| Compound | Case | Functional | Minimum bond length from adsorbed-species hydrogen to surface silicon [angstrom] |
|---|---|---|---|
| atomic H adsorbed on Si-terminated Mo3Si(110) precovered with 14.8 H per nm² | 1.35 nm² cell | rev-vdW-DF2 | 1.50 |